H-saturated diamond(111) with a single H bonded to each surface C atom, ordered monolayer of the alkyne C10H18 (C-H* + R-C≡CH → C-CH=CHR*, R = octyl), 4.56 molecules per square nanometre, with 1 in the computational cell
functional: rev-vdW-DF2
remark: this kind of calculation missed its lab check; such changes were mostly too negative
Φ_coated − Φ_uncoated (step in E_vac at zero band bending): -0.50 eV

4H-SiC (space group P63mc), interstitial Rh, 4H polytype, charge +2, spin 1/2, about Cs symmetry, nucleus: Si with 4 C at 1.87 to 1.90 Å, 4.02 Å from the atom with the most spin, mean of 2 alike
functional: PBEsol on HSE06 geometries
remark: the isotropic part lacks core polarization
²⁹Si isotropic hf coupling (A_xx + A_yy + A_zz)/3: -10.9 MHz
axial spin-dipolar term b of the ²⁹Si A-tensor (A∥ = a_iso + 2b): -1.53 MHz

*CHCCH(O)CHCCH → *CHCCHCH(O)CC + *H over Rh(100)
functional: rev-vdW-DF2
remark: not checked against measurements
ΔE of reaction with adsorbates at infinite separation: 0.24 eV

(CH3)2NNH2* dissociation into CH3N(CH2)NH2* + H* on the Mo(110) surface at an acac coverage of 2.3 nm⁻², 1.75 nm² cell, acac: acetylacetonate
functional: r2SCAN+rVV10//rev-vdW-DF2
remark: the same calculation in rev-vdW-DF2 missed its lab check on clean surfaces' barriers; the layer has a lower arrangement that the search missed; the clean surface's cell may differ in width
E_TS(covered) − E_TS(clean), both relative to the gas phase: 0.58 eV

clean GaN(10-10) with one Mg atom substituted at the nearest same-type surface site not bonded to the reaction site, reaction Ga(CH3)3(g) → Ga(CH3)2* + CH3* (dissociative adsorption; Ga(CH3)2 goes to the N atom and CH3 to the Ga atom) at two bonded surface atoms (bare Ga and bare N), lateral cell area of 1.32 nm²
functional: r2SCAN+rVV10
remark: not checked against measurements
E_ads of the unreacted molecule (negative = bound): -1.87 eV
reaction energy with the separated reactants as the zero of energy, to the product: -2.41 eV

a-InZnO (In:Zn = 1:5), H atom (neighbours Zn at 1.80 Å (which has 3 O), Zn at 1.81 Å (3 O), Zn at 1.89 Å (3 O); nearest O at 2.76 and 2.81 Å) at an O vacancy holding two H (charge +2; as one H on metal and a hydroxyl; the missing O was bonded to 4 Zn; nearest metals Zn at 1.7 Å, Zn at 2.0 Å, Zn at 2.2 Å, Zn at 2.6 Å and In at 3.1 Å)
functional: r2SCAN meta-GGA
remark: such values missed their lab check, which had only other elements; a learned potential made the glass; includes a lasting rearrangement of the glass
C_Q (e²qQ/h) of ²H: -0.031 MHz
η (EFG): 0.31

gaseous CuCl(C2H4), name: chloro(ethylene)copper
functional: binary-encounter-Bethe (BEB) theory on G0W0 levels//ωB97X-D3(BJ)
remark: not checked against measurements
Maxwellian-averaged ionization rate coefficient at an electron temperature of 2 eV: 3.1e-16 m³/s
Maxwellian-averaged ionization rate coefficient at an electron temperature of 3 eV: 2.4e-15 m³/s
Maxwellian-averaged ionization rate coefficient at an electron temperature of 5 eV: 1.5e-14 m³/s
Maxwellian-averaged ionization rate coefficient at an electron temperature of 10 eV: 7.6e-14 m³/s

gaseous AlCl(NiPr2), name: chloro(diisopropylamido)aluminium
functional: binary-encounter-Bethe (BEB) theory on G0W0 levels//ωB97X-D3(BJ)
remark: not checked against measurements
70 eV total electron ionisation (EI) cross-section: 26.7 Å²
100 eV total electron ionisation (EI) cross-section: 25.6 Å²
200 eV total electron ionisation (EI) cross-section: 19.9 Å²
500 eV total electron ionisation (EI) cross-section: 11.5 Å²
1000 eV total electron ionisation (EI) cross-section: 6.89 Å²